DFT results

tetragonal Ti2HfVGe2 in #115 was studied in PBEsol, where its D(E) averaged from about 0.2 eV below to about 0.2 eV above EF equals 0.830 states/eV per atom, its isotropic shear modulus μ (Hill approximation) equals 39.74 GPa, its E_VRH equals 109.0 GPa, its elastic stiffness constant C11 equals 163.3 GPa, its elastic stiffness constant C12 equals 158.1 GPa and its elastic stiffness constant C13 equals 85.15 GPa.

Within PBEsol, tetragonal AuGa in #141 is found to have a D(E) averaged from about 0.2 eV below to about 0.2 eV above EF of 0.427 states/eV per atom and a mean Fermi velocity ⟨vF⟩ of 7.473 10⁵ m/s.

tetragonal Hf3NbN4 in #139 was studied in HSE12s, where its D(E) averaged from about 0.2 eV below to about 0.2 eV above EF equals 0.328 states/eV per atom.

Within HISS, tetragonal Rh2ZnIn in #123 (+2% (110) biaxial strain) is found to have a D(E) averaged from about 0.2 eV below to about 0.2 eV above EF of 0.249 states/eV per atom, a mean Fermi velocity ⟨vF⟩ of 8.272 10⁵ m/s, a strain energy of 12.00 meV atom⁻¹ and a mean in-plane stress (negative in compression) of 6.219 GPa.